* amorphous HfO2 surface with an OH density of 6.7 nm⁻², reaction O-H* + Hf(MeCp)2Me2 → O-Hf(MeCp)2Me* + CH4 (Hf(MeCp)2Me2 = dimethylbis(methylcyclopentadienyl)hafnium) at a full inhibitor layer of aniline (bound by aniline + OH* → C6H6N* + H2O; 4.2 per nm²), less one molecule per cell,, 1.19 nm² cell, gas at 10 Pa: transition-state theory on HSE06-D3(BJ)//r²SCAN+rVV10 (remark: not checked against measurements; a surface atom is drawn up, over an unknown barrier; an unconfirmed saddle; one patch of a glass that a learned potential made; with estimated vibrations) log10 of the net rate per site in s⁻¹, ignoring competing reactions (150 °C) -19.5, log10 of the net rate per site in s⁻¹, ignoring competing reactions (250 °C) -16.4, log10 of the net rate per site in s⁻¹, ignoring competing reactions (350 °C) -14.3
* amorphous indium gallium zinc oxide with an atomic ratio of In:Ga:Zn = 1:1:2, O atom (bonded to 1 Ga and 3 Zn at 1.86 to 2.09 Å), defect-free, quenched sample 6: r2SCAN meta-GGA (remark: such values missed their lab check; a learned potential made the glass) quadrupole coupling C_Q of ¹⁷O -1.59 MHz, field-gradient asymmetry η 0.27
* gaseous n-C3F7I⁺, doublet, cation of: heptafluoro-1-iodopropane: ωB97X-D3(BJ) zero-point energy 1.060 eV
* single Pt adatom on clean α-Al2O3(0001): HSE06+D3(BJ)//r²SCAN+rVV10 (remark: the same calculation in r2SCAN+rVV10 missed its lab check on metal adatoms) adsorption energy from the free atom (negative if bound) -2.239 eV
* TaN (P-6m2), W migration by the interstitial mechanism: r2SCAN meta-GGA (remark: not checked against measurements) migration barrier (within the (001) plane) 1.91 eV, upper bound on the migration barrier (in all three dimensions) 2.82 eV, solution energy at the highest saddle (against bulk W) 16.53 eV
* rhombohedral YOF (R-3m), interstitial Si, in the growth that favours it most, with chemical potentials relative to the elements of 0 eV for Si: r²SCAN with HSE06 band edges (remark: a lower state may be missing; the guest may have taken a host atom's site; an unsure finite-size correction; not checked against measurements) formation energy with Fermi level at valence band top (charge +4) -9.68 eV, formation energy with Fermi level in mid gap 3.60 eV
* Al3Sc (Pm-3m, #221), Ir_Al center: PBEsol on r²SCAN geometries (remark: not checked against measurements) solution energy (against bulk Ir and bulk Al) -1.15 eV
* elementary step RhH(CO)4* + O* → RhH(CO)3* + CO2* on Rh(111): harmonic transition-state theory on RPBE//rev-vdW-DF2 (remark: a bond is so stretched that an adsorbate may be little more than its pieces; the barrier may be far too high, as the path may not begin at the reactant's lowest pose; only an estimate, as no saddle converged) log10 of the forward rate constant in s⁻¹ (200 °C, per site at unit coverages) -1.0, log10 of the forward rate constant in s⁻¹ (300 °C, per site at unit coverages) 1.5, log10 of the forward rate constant in s⁻¹ (400 °C, per site at unit coverages) 3.2
* GaAs (F-43m, #216), under a constant hydrostatic pressure of 8 GPa, in tension along [111], other stresses relaxed, stress and strain counted from the hydrostatic state: RPBE true tensile stress (at 25% tensile strain) 17.5 GPa
* Mn-doped polar orthorhombic ZrO2 (Pca2₁) with Mn on 9.38% of cation sites and charge-compensating vacancies on 4.69% of O sites, stress-free, one quasi-random Zr29Mn3O61 cell, single domain, axis 1 the long one and 3 along the polarization as counted from fluorite: r²SCAN+rVV10 (remark: a more distorted form of the stress-free polar phase is lower) clamped-ion piezoelectric constant e33 0.53 C/m², internal-strain part of the piezoelectric constant e33 -1.14 C/m², clamped-ion elastic constant C33 415 GPa
* the first transition state in the aqueous oxidation of the Si-Si bond of SiH(SiH3)2-SiH3 (a cluster model of silicon) by H2O2, 3 further explicit waters, etchant at 1 mol/L, multistep oxidation; at this point: Si-O forms and 2 H transfers: ωB97M-V/SMD//B3LYP-D4 Si-Si Wiberg bond order (bond to the leaving group) 0.94, intrinsic atomic orbital charge on the central Si -0.03 e, intrinsic atomic orbital charge on the leaving Si 0.50 e
* gas-phase BeF2 fragmenting into BeF and atomic fluorine: B2GP-PLYP-D3(BJ)//ωB97X-D3(BJ) (remark: not checked against measurements) bond dissociation energy at 0 K 7.09 eV
* amorphous In-Zn oxide (In:Zn = 1:2), O atom (bonded to 1 In and 2 Zn; to 2 In and 2 Zn without the defect; 2.78 Å from the defect) at an O vacancy (charge +2; the missing O was bonded to 3 In and 2 Zn; nearest metals Zn at 2.2 Å, In at 2.4 Å, In at 2.4 Å, Zn at 2.4 Å and In at 2.6 Å): r2SCAN meta-GGA (remark: not checked against measurements; a learned potential made the glass; without the cell's charged background, about 0.2 eV higher per unit of positive charge; with the core hole its sign may differ) initial-state O 1s binding-energy shift (relative to its element's mean in the defect-free film) 0.20 eV, initial-state O 1s binding-energy shift (relative to the same atom without the defect) 0.34 eV
* TiN (Fm-3m, #225), free-standing 0.45 nm thick (110) film, 3 atomic layers: r2SCAN meta-GGA (remark: not checked against measurements) excess energy over the bulk crystal (0 K) 0.822 eV/atom, excess energy per nominal surface area (0 K) 3.11 J/m²
* Mo(CO)6 adsorbed on bare bixbyite Y2O3(111), coverage 0.52 per nm², intact: RPBE-D3//r²SCAN+rVV10 (remark: not checked against measurements) adsorption energy (negative if bound) -1.32 eV
* the reaction CH3O* → HCHO* + H* on Al-terminated Al3Ta(110): optB88-vdW//rev-vdW-DF2 (remark: the same calculation in rev-vdW-DF2 missed its lab check) activation barrier from the adsorbed reactant 1.97 eV